DFT results

| formula | symmetry | case | theory | remark | result |
|---|---|---|---|---|---|
| CrRu5Si4 | P4/mmm | neutral Cr vacancy, 40-atom cell | DFT (PBEsol) | not the ground state | near-E$_{F}$ spin polarization 23.04 %; total spin magnetic moment of the cell 3.965 μ_B; maximum atom-resolved spin moment 1.454 μ_B |
| tetragonal Be$_{4}$NaAs$_{3}$ | P4/mmm, #123 | neutral interstitial hydrogen atom ($\mathrm{H_{i}}$), 64-atom supercell, referenced to the pure elements | AM05 | doubtful: it includes the strain energy of another functional's geometry | energy of formation 2.1 eV |